SnPbCl4 in R-3m by DFT (PBEsol) -> harmonic average of the effective mass of holes over crystal directions 1.593 mₑ
Cu6NiPt in P4/mmm by DFT (PBE) -> lowest q = 0 optical phonon frequency ν_opt (minus sign if imaginary) 99.29 cm-1
lutetium niobate (LuNbO4) in P21 by DFT (PBEsol) -> ΔE_f -3.1 eV atom⁻¹
Rb2FBr in P4/mbm, +0.5% [100] uniaxial strain by DFT (PBE) -> calculated band gap 3.6 eV